DFT results

Task: estimate the PBE result for the (010) ordered Hf$_{0.5}$Zr$_{0.5}$O$_{2}$ surface (No. 11) (3.6 Å thick film).
Answer: ionization energy 6.2 eV

Q: What does rev-vdW-DF2 give for an ultrathin sheet of rhombohedral Bi$_{2}$Te$_{3}$ (1-layer slab)?
A: The ionization energy is 5.6 eV.
As measured, Bi2Te3 (R-3m) has an ionisation energy of 5.3 eV (photoemission threshold).